Simulation summary

According to AK13, As2CuK4Rb (space group R-3m) (constrained to the RbK4CuSb2 lattice) has an average electron effective mass of 0.48 m0. At the DD-RSH-CAM level, BeCdO4Sn (space group I-4) shows a calculated direct gap E_g,dir of 4.572 eV. According to MACE-MPA-0 (machine-learned potential), RuSe4Sr2 (space group I4/mmm) has a K_0 of 50 GPa. At the SevenNet-0 (machine-learned potential) level, IrTa4 (space group I4/m) shows an average volume per atom of 18 Å^3/atom. According to r2SCAN, ordered Hf1.5Ti0.5Cu3 (space group Amm2) (constrained to the Hf3TiPt6 lattice) has a density of states N(E) averaged over approximately E_F ± 0.2 eV of 0.577 states/eV per atom, a spin polarization ratio near the Fermi energy of 0.79 % and a maximum atom-resolved spin moment of 0.946 Bohr magnetons. At the r2SCAN level, Ag2ZnSiS4 (space group Pc) shows a harmonic average of the effective mass of holes over crystal directions of 0.907 m0. According to r2SCAN, delta-Ga3Ni5 has a ΔH_f of -0.4 eV/atom. According to PBEsol, BaCa2FGaO4 (space group I4/mcm) (-2% (001) biaxial strain) has an average volume per atom of 13 Å^3/atom. According to r²SCAN+D3(BJ), Hf2NbTe6 (space group P-31c) has a ΔH_f of -0.8 eV/atom. According to PET-MAD-S 1.6 (machine-learned potential), CaCd3O4 (space group Cmmm) (+0.5% (001) biaxial strain) has an average volume per atom of 13 Å^3/atom. At the HSE06+D3 level, GaAlSe2 (space group P-6m2) (-3% biaxial strain in the (0001) plane, other dimensions held) shows an average nearest-neighbor distance of 2.417 Å, a minimum first-shell distance around Al of 2.412 Å and a first-shell Al bond distance (max.) of 2.570 Å. At the r2SCAN level, Nb10Pb7 (space group P-31m) (-0.8% (0001) biaxial strain) shows a calculated bandgap of 0.0 eV. Measurements on UCu2Ge2 (I4/mmm) find a saturation moment per atom of 0.176 μB. According to rev-vdW-DF2, UCu2Ge2 (space group P4/nmm) has a total magnetic moment per atom of 0.4 Bohr magnetons per atom. In experiments on ZnSe (F-43m), the formation enthalpy is -39.9 kcal/mol, or -0.865 eV/atom. At the r2SCAN level, zinc(II) selenide (space group P63/mmc) (remark: doubtful: it includes the strain energy of another functional's geometry) shows a ΔH_f of -0.5 eV/atom. At the SCAN+rVV10 level, GaIn2S (space group Cmcm) (-2% (010) biaxial strain) shows a calculated bandgap of 0.0 eV. At the PBEsol level, RuCo7 (space group P-6m2) shows a ΔH_f of 0.1 eV/atom. At the HSE06 level, CoFe3Ni8 (space group Cmmm) (+1.5% (001) biaxial strain) shows a calculated bandgap of 0.0 eV. At the PBEsol level, Al10CuNi8Rh (space group I4/mmm) (+3% (001) biaxial strain) shows an average volume per atom of 12 Å^3/atom. According to LDA, BaCO3 (space group Pmmn) has a calculated bandgap of 4.4 eV. At the r2SCAN level, CaCrRh2 (space group P4/mmm) (under 12 GPa pressure) (remark: doubtful) shows an atomic orbital magnetic moment (most magnetic element) of 0.013 Bohr magnetons. According to PET-OMAD-S (machine-learned potential), AlSc2 (space group P63/mmc) (+1% (10-10) biaxial strain) has an average volume per atom of 21 Å^3/atom. According to PBEsol, Ag2I4Mg (space group Cmmm) has a Θ_D (elastic) of 129.8 K. According to PET-MAD-S 1.6 (machine-learned potential), Li2SrAsP (space group I4mm) (remark: without LO-TO splitting) has an ω_max(Γ) of 407 cm⁻¹. According to LDA, WMo3S4Te4 (space group P-6m2) (remark: doubtful: it includes the strain energy of another functional's geometry) has a ΔH_f of -0.6 eV/atom.